{"compound": "GaAl2As3", "space_group": "Imm2", "system": "Si substituting for Al, 10% Si", "method": "PBEsol", "calculated largest energy gap near the Fermi level [eV]": 1.181, "calculated energy of the lowest unoccupied state relative to the highest occupied state [eV]": 0.000}
{"compound": "Al3 As3 B2 P2", "space_group": "R3m", "method": "HSE06", "calculated largest energy gap near the Fermi level [eV]": 1.329, "calculated energy of the lowest unoccupied state relative to the highest occupied state [eV]": 1.329}